Computed values

Ti6SnSb2 in P-62m; DFT (PBEsol); DOS within ~0.2 eV of EF 0.723 states/eV per atom; VRH shear modulus G 39.10 GPa; Young's modulus E in the Hill approximation 106.0 GPa; elastic constant C11 179.5 GPa; elastic constant C12 117.9 GPa; elastic constant C13 93.93 GPa
CaLaPd2P2 in C2/m; PET-MAD-S 1.6 (machine-learned potential); volume 20.4 Å³ per atom
wurtzite InN in P63mc, substitutional Nb impurity at the In site (NbIn), sublattice concentration 1/18; DFT (r2SCAN); calculated maximum gap around the Fermi energy 0.303 eV; calculated E_LUMO − E_HOMO 0.000 eV; vs experimental value: undoped InN (P63mc): band gap = 0.67 eV (direct)
HfTiPt2Se8, substitutional Nb impurity at the Pt site (NbPt) (site 1 of 2) in a sheet, sublattice concentration 1/4; rMS-RPBEl; ionization potential 4.99 eV